Relaxed structures from a DFT study of Zr at the coincidence interface of Cu(111) with Ta-terminated rock-salt TaN(111)

They can include metastable forms and reference structures, such as a clean host or a free molecule. Learned potentials proposed many of the starting structures, and made any amorphous part.

A slab (Cu90N27Ta36Zr), relaxed in r2SCAN with the first 31 atoms held:
154
Lattice="8.849 2.1896 0 -6.3207 6.5687 0 0 0 35.55" pbc="T T F"
N 3.069 7.155 13.028
N 7.215 2.768 13.059
N 2.068 4.055 13.083
N 5.17 4.877 13.058
N -0.067 6.263 13.091
N 1.239 1.227 13.166
N 4.241 1.917 13.184
N -0.879 3.367 13.219
N -2.952 5.534 13.167
Ta 1.726 5.855 14.301
Ta -3.363 7.284 14.332
Ta 0.859 2.966 14.448
Ta 3.802 3.659 14.387
Ta -1.238 5.134 14.439
Ta 4.595 6.515 14.43
Ta -0.328 8.025 14.405
Ta 2.549 8.716 14.428
Ta 6.714 4.328 14.551
Cu 2.815 2.217 16.544
Cu 1.881 4.418 16.527
Cu 0.386 6.465 16.525
Cu 2.893 6.743 16.546
Cu 5.226 2.514 16.648
Cu 4.375 4.782 16.629
Cu -4.516 6.466 16.57
Cu -1.986 6.762 16.557
Cu 0.352 1.827 16.685
Cu 7.64 2.165 16.657
Cu -0.539 4.129 16.67
Cu -2.955 4.54 16.66
Cu -2.065 2.259 17.023
Ta -1.97 2.31 6.514
Ta 0.164 0.097 6.558
Ta 3.099 0.859 6.594
Ta 5.986 1.536 6.605
Ta 0.991 3.025 6.597
Ta 3.889 3.724 6.606
Ta -4.095 4.52 6.56
Ta -1.14 5.235 6.598
Ta 1.827 5.96 6.769
N -0.329 1.807 7.836
N 5.636 3.298 7.776
N -2.408 3.969 7.843
N 0.341 4.533 7.946
N 3.697 5.448 7.869
N -4.488 6.207 7.853
N 1.387 7.846 7.857
N 2.627 2.467 7.966
N -1.629 6.894 7.967
Ta 2.21 4.317 8.973
Ta 0.204 6.408 8.977
Ta 3.054 7.143 9.146
Ta 1.235 1.203 9.242
Ta 4.443 2.148 9.247
Ta 7.24 2.853 9.245
Ta 5.262 4.909 9.246
Ta -0.884 3.351 9.286
Ta -2.945 5.561 9.253
N 3.084 0.852 10.245
N 1.027 3.056 10.318
N -1.099 5.266 10.317
N 3.734 3.795 10.462
N 1.743 5.876 10.495
N -0.267 7.945 10.476
N 4.607 6.539 10.616
N 2.516 8.712 10.627
N 6.736 4.345 10.798
Ta 5.391 3.071 11.746
Ta -4.461 6.226 11.729
Ta -0.267 1.836 11.768
Ta 2.562 2.368 11.753
Ta -2.372 4.015 11.763
Ta 0.362 4.545 11.761
Ta -1.74 6.816 11.754
Ta 3.385 5.315 11.921
Ta 1.24 7.537 11.933
Cu 1.715 5.874 18.647
Cu 1.738 1.47 18.729
Cu 4.212 1.504 18.717
Cu 3.027 3.706 18.655
Cu -0.815 5.835 18.665
Cu -3.316 5.912 18.729
Cu 4.265 5.975 18.725
Cu 0.359 8.035 18.736
Cu 2.937 8.1 18.665
Cu 0.533 3.621 18.753
Cu -0.811 1.453 18.882
Cu -2.035 3.728 18.881
Cu 5.464 3.714 18.858
Cu 2.978 5.147 20.75
Cu 0.474 0.758 20.836
Cu 2.98 0.767 20.819
Cu 4.222 2.939 20.82
Cu 1.737 2.951 20.806
Cu 0.452 5.146 20.764
Cu -4.61 5.165 20.791
Cu -2.077 5.174 20.841
Cu -0.824 7.324 20.792
Cu 1.715 7.334 20.755
Cu 6.753 2.944 20.852
Cu -0.791 2.959 20.866
Cu 5.497 5.165 20.855
Cu 2.977 6.597 22.842
Cu -2.082 2.228 22.904
Cu 0.456 2.218 22.899
Cu 2.969 2.213 22.894
Cu 5.497 2.218 22.886
Cu 8.03 2.219 22.861
Cu -3.347 4.42 22.89
Cu -0.812 4.421 22.891
Cu 1.71 4.415 22.853
Cu 4.228 4.399 22.858
Cu -4.603 6.594 22.891
Cu -2.068 6.614 22.88
Cu 0.457 6.602 22.851
Cu -0.827 1.499 24.947
Cu 0.449 3.684 24.944
Cu 2.966 3.67 24.934
Cu 5.499 3.68 24.942
Cu -3.321 5.884 24.946
Cu -0.797 5.883 24.939
Cu 1.724 5.877 24.934
Cu 4.235 5.851 24.925
Cu 0.442 8.065 24.931
Cu 2.957 8.066 24.927
Cu 1.709 1.475 24.97
Cu 4.242 1.5 24.952
Cu -2.09 3.696 24.965
Cu 0.391 0.824 27.026
Cu 2.987 0.851 27.037
Cu 1.689 2.937 27.016
Cu 6.778 2.92 27.005
Cu -0.818 2.978 27.014
Cu 4.255 2.98 27.009
Cu 0.47 5.132 27.008
Cu 2.942 5.062 27.011
Cu 5.577 5.086 27.022
Cu -1.995 5.159 27.029
Cu -0.848 7.338 27.009
Cu 1.626 7.295 27.013
Zr -4.612 5.139 27.256
Cu 5.504 2.226 29.047
Cu -2.058 2.203 29.066
Cu 0.449 2.237 29.081
Cu 8.061 2.202 29.056
Cu 2.984 2.256 29.072
Cu -0.8 4.404 29.081
Cu 1.699 4.409 29.076
Cu 4.242 4.452 29.055
Cu -2.107 6.589 29.066
Cu 0.422 6.595 29.064
Cu -3.296 4.383 29.376
Cu 2.929 6.58 29.381
Cu -4.603 6.657 29.375

A slab (Cu91N27Ta36Zr), relaxed in r2SCAN with the first 31 atoms held:
155
Lattice="8.849 2.1896 0 -6.3207 6.5687 0 0 0 35.55" pbc="T T F"
N 3.069 7.155 13.028
N 7.215 2.768 13.059
N 2.068 4.055 13.083
N 5.17 4.877 13.058
N -0.067 6.263 13.091
N 1.239 1.227 13.166
N 4.241 1.917 13.184
N -0.879 3.367 13.219
N -2.952 5.534 13.167
Ta 1.726 5.855 14.301
Ta -3.363 7.284 14.332
Ta 0.859 2.966 14.448
Ta 3.802 3.659 14.387
Ta -1.238 5.134 14.439
Ta 4.595 6.515 14.43
Ta -0.328 8.025 14.405
Ta 2.549 8.716 14.428
Ta 6.714 4.328 14.551
Cu 2.815 2.217 16.544
Cu 1.881 4.418 16.527
Cu 0.386 6.465 16.525
Cu 2.893 6.743 16.546
Cu 5.226 2.514 16.648
Cu 4.375 4.782 16.629
Cu -4.516 6.466 16.57
Cu -1.986 6.762 16.557
Cu 0.352 1.827 16.685
Cu 7.64 2.165 16.657
Cu -0.539 4.129 16.67
Cu -2.955 4.54 16.66
Cu -2.065 2.259 17.023
Zr 7.129 2.605 4.403
Ta 0.165 0.123 6.532
Ta -1.944 2.303 6.526
Ta -4.055 4.552 6.51
Ta 3.124 0.859 6.575
Ta 1.032 3.053 6.568
Ta 3.903 3.724 6.559
Ta -1.116 5.245 6.598
Ta 6.042 1.56 6.698
Ta 1.851 5.97 6.726
N -0.288 1.806 7.831
N 5.642 3.354 7.782
N -2.411 4.029 7.837
N 3.682 5.473 7.79
N -4.439 6.195 7.838
N 0.387 4.532 7.95
N 1.483 7.817 7.904
N 2.636 2.497 7.957
N -1.672 6.82 7.993
Ta 2.252 4.333 9.005
Ta 0.215 6.405 8.977
Ta 1.269 1.194 9.237
Ta 4.461 2.142 9.22
Ta 7.254 2.862 9.226
Ta 5.227 4.944 9.236
Ta 3.12 7.13 9.188
Ta -0.873 3.357 9.264
Ta -2.957 5.55 9.266
N 3.111 0.86 10.248
N 1.032 3.051 10.302
N -1.092 5.262 10.318
N 3.751 3.779 10.477
N 1.745 5.88 10.511
N -0.255 7.947 10.463
N 2.511 8.723 10.621
N 4.622 6.522 10.689
N 6.728 4.351 10.77
Ta 5.406 3.064 11.744
Ta -4.466 6.227 11.723
Ta -0.268 1.846 11.767
Ta 2.548 2.358 11.754
Ta -2.358 4.013 11.769
Ta 0.369 4.534 11.757
Ta -1.729 6.817 11.753
Ta 3.381 5.315 11.937
Ta 1.238 7.535 11.929
Cu 1.717 5.873 18.647
Cu 1.74 1.468 18.728
Cu 4.213 1.505 18.72
Cu 3.03 3.704 18.651
Cu -0.814 5.832 18.662
Cu -3.315 5.91 18.729
Cu 4.267 5.973 18.725
Cu 0.358 8.031 18.738
Cu 2.94 8.098 18.665
Cu 0.534 3.618 18.751
Cu -0.81 1.45 18.879
Cu -2.035 3.727 18.881
Cu 5.469 3.708 18.862
Cu 2.98 5.143 20.748
Cu 0.476 0.753 20.833
Cu 2.984 0.765 20.818
Cu 1.74 2.946 20.801
Cu 4.226 2.942 20.827
Cu 0.454 5.143 20.76
Cu -4.608 5.162 20.791
Cu -2.075 5.17 20.839
Cu -0.827 7.318 20.797
Cu 1.716 7.33 20.755
Cu 6.763 2.935 20.857
Cu -0.791 2.954 20.861
Cu 5.499 5.16 20.854
Cu 1.713 4.409 22.845
Cu 0.453 6.597 22.846
Cu 2.978 6.591 22.84
Cu -2.078 2.216 22.899
Cu 0.458 2.213 22.889
Cu 2.975 2.213 22.89
Cu 5.5 2.212 22.886
Cu 8.042 2.207 22.875
Cu -3.344 4.413 22.887
Cu -0.809 4.416 22.881
Cu 4.232 4.405 22.874
Cu -4.6 6.591 22.887
Cu -2.078 6.604 22.893
Cu -0.815 1.482 24.946
Cu -2.079 3.679 24.946
Cu 0.449 3.677 24.935
Cu 2.97 3.678 24.936
Cu 5.499 3.677 24.944
Cu -0.812 5.87 24.937
Cu 1.712 5.866 24.918
Cu 4.238 5.867 24.932
Cu 2.978 8.048 24.935
Cu 0.448 8.054 24.933
Cu 1.712 1.483 24.951
Cu 4.238 1.489 24.953
Cu -3.342 5.866 24.952
Cu 0.446 0.744 27
Cu 2.973 0.748 27.008
Cu -0.818 2.938 26.996
Cu 1.707 2.938 26.998
Cu 4.233 2.941 27.001
Cu 6.763 2.939 26.996
Cu -4.611 5.127 26.999
Cu -2.079 5.13 27.001
Cu 0.447 5.129 26.99
Cu 2.971 5.13 26.99
Cu 5.5 5.13 26.997
Cu -0.818 7.319 26.999
Cu 1.708 7.316 26.99
Cu -2.084 2.207 29.037
Cu 0.444 2.204 29.039
Cu 2.971 2.206 29.044
Cu 5.5 2.208 29.039
Cu 8.028 2.205 29.037
Cu -3.347 4.396 29.04
Cu -0.817 4.396 29.038
Cu 1.708 4.396 29.036
Cu 4.236 4.397 29.038
Cu -4.612 6.584 29.044
Cu -2.082 6.586 29.044
Cu 0.446 6.585 29.036
Cu 2.972 6.585 29.036

A slab (Cu91N27Ta36Zr, net moment 1.1 μB), relaxed in r2SCAN with the first 31 atoms held:
155
Lattice="8.849 2.1896 0 -6.3207 6.5687 0 0 0 35.55" pbc="T T F"
N 3.069 7.155 13.028
N 7.215 2.768 13.059
N 2.068 4.055 13.083
N 5.17 4.877 13.058
N -0.067 6.263 13.091
N 1.239 1.227 13.166
N 4.241 1.917 13.184
N -0.879 3.367 13.219
N -2.952 5.534 13.167
Ta 1.726 5.855 14.301
Ta -3.363 7.284 14.332
Ta 0.859 2.966 14.448
Ta 3.802 3.659 14.387
Ta -1.238 5.134 14.439
Ta 4.595 6.515 14.43
Ta -0.328 8.025 14.405
Ta 2.549 8.716 14.428
Ta 6.714 4.328 14.551
Cu 2.815 2.217 16.544
Cu 1.881 4.418 16.527
Cu 0.386 6.465 16.525
Cu 2.893 6.743 16.546
Cu 5.226 2.514 16.648
Cu 4.375 4.782 16.629
Cu -4.516 6.466 16.57
Cu -1.986 6.762 16.557
Cu 0.352 1.827 16.685
Cu 7.64 2.165 16.657
Cu -0.539 4.129 16.67
Cu -2.955 4.54 16.66
Cu -2.065 2.259 17.023
Zr 3.238 5.214 4.497
Ta 0.225 0.202 6.414
Ta -1.867 2.388 6.404
Ta 1.038 3.089 6.53
Ta -4.054 4.516 6.482
Ta 3.14 0.88 6.59
Ta -1.091 5.265 6.592
Ta 6.089 1.622 6.689
Ta 3.927 3.768 6.734
Ta 1.833 5.952 6.754
N 5.819 3.426 7.731
N -0.259 1.847 7.77
N -2.354 4.003 7.813
N -4.496 6.232 7.804
N 1.551 7.854 7.767
N 2.544 2.432 7.95
N 3.662 5.601 7.934
N 0.426 4.61 7.955
N -1.669 6.811 7.986
Ta 4.44 2.15 9.025
Ta 2.28 4.287 9.02
Ta 0.215 6.508 8.997
Ta 1.25 1.196 9.235
Ta 7.35 2.852 9.216
Ta 5.303 4.954 9.203
Ta -2.954 5.584 9.237
Ta 3.079 7.264 9.215
Ta -0.843 3.38 9.258
N 3.141 0.907 10.225
N 1.041 3.062 10.328
N -1.081 5.288 10.288
N 3.832 3.729 10.438
N 1.745 5.889 10.491
N -0.322 8.05 10.461
N 4.621 6.518 10.649
N 6.737 4.337 10.736
N 2.504 8.746 10.729
Ta -4.447 6.226 11.727
Ta -1.74 6.803 11.742
Ta -0.265 1.862 11.774
Ta 2.561 2.362 11.757
Ta 5.399 3.105 11.832
Ta -2.353 4.025 11.757
Ta 0.359 4.561 11.764
Ta 3.374 5.307 11.885
Ta 1.242 7.522 11.924
Cu 1.717 5.874 18.648
Cu 1.74 1.469 18.728
Cu 4.214 1.506 18.72
Cu 3.03 3.706 18.652
Cu -0.813 5.834 18.663
Cu -3.315 5.912 18.728
Cu 4.267 5.974 18.726
Cu 0.359 8.033 18.74
Cu 2.941 8.1 18.666
Cu 0.534 3.62 18.752
Cu -0.81 1.452 18.88
Cu -2.034 3.728 18.882
Cu 5.47 3.71 18.863
Cu 2.981 5.146 20.749
Cu 0.477 0.757 20.834
Cu 2.984 0.767 20.818
Cu 1.741 2.949 20.802
Cu 4.227 2.945 20.827
Cu 0.455 5.146 20.761
Cu -4.606 5.165 20.791
Cu -2.074 5.173 20.84
Cu -0.826 7.321 20.798
Cu 1.717 7.333 20.755
Cu 6.763 2.938 20.858
Cu -0.789 2.958 20.862
Cu 5.499 5.163 20.855
Cu 1.714 4.413 22.846
Cu 0.454 6.601 22.847
Cu 2.979 6.595 22.84
Cu -2.076 2.22 22.9
Cu 0.46 2.217 22.89
Cu 2.976 2.217 22.89
Cu 5.501 2.216 22.887
Cu 8.043 2.211 22.876
Cu -3.343 4.417 22.888
Cu -0.808 4.42 22.882
Cu 4.233 4.409 22.875
Cu -4.599 6.595 22.888
Cu -2.077 6.607 22.893
Cu -0.814 1.487 24.947
Cu -2.078 3.684 24.947
Cu 0.451 3.682 24.935
Cu 2.971 3.683 24.936
Cu 5.501 3.682 24.945
Cu -0.811 5.875 24.938
Cu 1.713 5.871 24.918
Cu 4.239 5.871 24.933
Cu 0.449 8.059 24.934
Cu 2.979 8.053 24.936
Cu 1.713 1.488 24.952
Cu 4.239 1.494 24.954
Cu -3.341 5.871 24.953
Cu 0.447 0.75 27
Cu 2.975 0.754 27.009
Cu -0.816 2.943 26.997
Cu 1.708 2.944 26.999
Cu 4.234 2.946 27.001
Cu 6.765 2.944 26.997
Cu -4.61 5.132 27
Cu -2.078 5.136 27.002
Cu 0.449 5.135 26.991
Cu 2.972 5.135 26.991
Cu 5.501 5.136 26.998
Cu -0.816 7.325 27
Cu 1.71 7.322 26.991
Cu -2.083 2.212 29.038
Cu 0.445 2.21 29.04
Cu 2.973 2.212 29.045
Cu 5.502 2.213 29.04
Cu 8.03 2.211 29.038
Cu -3.345 4.402 29.041
Cu -0.816 4.401 29.039
Cu 1.71 4.402 29.037
Cu 4.237 4.403 29.039
Cu -4.611 6.589 29.045
Cu -2.08 6.592 29.044
Cu 0.448 6.59 29.037
Cu 2.974 6.59 29.036

A slab (Cu91N27Ta36Zr, net moment 1.3 μB), relaxed in r2SCAN with the first 31 atoms held:
155
Lattice="8.849 2.1896 0 -6.3207 6.5687 0 0 0 35.55" pbc="T T F"
N 3.069 7.155 13.028
N 7.215 2.768 13.059
N 2.068 4.055 13.083
N 5.17 4.877 13.058
N -0.067 6.263 13.091
N 1.239 1.227 13.166
N 4.241 1.917 13.184
N -0.879 3.367 13.219
N -2.952 5.534 13.167
Ta 1.726 5.855 14.301
Ta -3.363 7.284 14.332
Ta 0.859 2.966 14.448
Ta 3.802 3.659 14.387
Ta -1.238 5.134 14.439
Ta 4.595 6.515 14.43
Ta -0.328 8.025 14.405
Ta 2.549 8.716 14.428
Ta 6.714 4.328 14.551
Cu 2.815 2.217 16.544
Cu 1.881 4.418 16.527
Cu 0.386 6.465 16.525
Cu 2.893 6.743 16.546
Cu 5.226 2.514 16.648
Cu 4.375 4.782 16.629
Cu -4.516 6.466 16.57
Cu -1.986 6.762 16.557
Cu 0.352 1.827 16.685
Cu 7.64 2.165 16.657
Cu -0.539 4.129 16.67
Cu -2.955 4.54 16.66
Cu -2.065 2.259 17.023
Zr 5.322 2.995 4.454
Ta 0.203 0.149 6.434
Ta -4.036 4.551 6.434
Ta 3.132 0.884 6.525
Ta -1.971 2.3 6.463
Ta 1.007 3.043 6.582
Ta -1.113 5.246 6.582
Ta 6.016 1.555 6.697
Ta 3.914 3.742 6.699
Ta 1.87 5.996 6.727
N -0.287 1.808 7.799
N -2.399 4.003 7.8
N 3.673 5.608 7.814
N -4.479 6.212 7.762
N 1.551 7.814 7.807
N 5.693 3.348 7.895
N 2.585 2.432 7.968
N 0.378 4.561 7.959
N -1.661 6.847 7.97
Ta 2.263 4.319 8.963
Ta 0.215 6.454 8.966
Ta 1.242 1.182 9.21
Ta 4.419 2.122 9.249
Ta 7.35 2.811 9.226
Ta 5.226 5.023 9.226
Ta -2.962 5.559 9.214
Ta 3.14 7.22 9.22
Ta -0.867 3.365 9.252
N 3.083 0.842 10.251
N 1.037 3.057 10.287
N -1.096 5.275 10.286
N 3.756 3.806 10.454
N 1.756 5.886 10.489
N -0.252 7.962 10.463
N 6.719 4.332 10.715
N 4.63 6.546 10.704
N 2.525 8.733 10.71
Ta 2.557 2.382 11.746
Ta 5.394 3.068 11.735
Ta 0.36 4.542 11.742
Ta -4.45 6.237 11.739
Ta -1.721 6.812 11.747
Ta -0.274 1.859 11.767
Ta -2.347 4.007 11.762
Ta 3.375 5.312 11.923
Ta 1.238 7.529 11.933
Cu 1.717 5.873 18.647
Cu 1.74 1.469 18.728
Cu 4.214 1.505 18.72
Cu 3.03 3.705 18.651
Cu -0.814 5.833 18.662
Cu -3.315 5.911 18.729
Cu 4.267 5.974 18.725
Cu 0.358 8.032 18.738
Cu 2.94 8.098 18.665
Cu 0.534 3.619 18.751
Cu -0.81 1.45 18.879
Cu -2.034 3.727 18.881
Cu 5.469 3.709 18.862
Cu 2.981 5.144 20.748
Cu 0.476 0.755 20.834
Cu 2.984 0.766 20.818
Cu 1.741 2.948 20.802
Cu 4.226 2.943 20.826
Cu 0.454 5.145 20.761
Cu -4.607 5.163 20.79
Cu -2.075 5.171 20.839
Cu -0.827 7.319 20.797
Cu 1.716 7.331 20.755
Cu 6.763 2.936 20.858
Cu -0.79 2.956 20.861
Cu 5.499 5.161 20.854
Cu 1.713 4.411 22.845
Cu 0.453 6.599 22.847
Cu 2.978 6.593 22.84
Cu -2.077 2.218 22.899
Cu 0.459 2.215 22.889
Cu 2.975 2.215 22.89
Cu 5.5 2.213 22.886
Cu 8.043 2.208 22.875
Cu -3.344 4.415 22.887
Cu -0.809 4.417 22.881
Cu 4.232 4.407 22.874
Cu -4.6 6.592 22.887
Cu -2.078 6.605 22.893
Cu -0.815 1.484 24.946
Cu -2.079 3.681 24.946
Cu 0.45 3.679 24.935
Cu 2.97 3.68 24.936
Cu 5.5 3.679 24.945
Cu -0.812 5.872 24.937
Cu 1.712 5.868 24.918
Cu 4.238 5.869 24.932
Cu 0.448 8.056 24.934
Cu 2.978 8.05 24.935
Cu 1.712 1.485 24.951
Cu 4.239 1.491 24.953
Cu -3.342 5.869 24.952
Cu 0.446 0.747 27
Cu 2.974 0.751 27.008
Cu -0.817 2.94 26.996
Cu 1.708 2.941 26.998
Cu 4.233 2.943 27.001
Cu 6.764 2.941 26.996
Cu -4.611 5.129 26.999
Cu -2.079 5.133 27.001
Cu 0.448 5.132 26.99
Cu 2.971 5.132 26.99
Cu 5.5 5.133 26.997
Cu -0.817 7.322 26.999
Cu 1.709 7.319 26.99
Cu -2.084 2.21 29.037
Cu 0.444 2.208 29.039
Cu 2.972 2.209 29.044
Cu 5.501 2.211 29.039
Cu 8.029 2.208 29.037
Cu -3.346 4.399 29.04
Cu -0.817 4.399 29.038
Cu 1.709 4.399 29.036
Cu 4.236 4.4 29.038
Cu -4.612 6.587 29.044
Cu -2.081 6.589 29.044
Cu 0.447 6.588 29.036
Cu 2.973 6.587 29.036
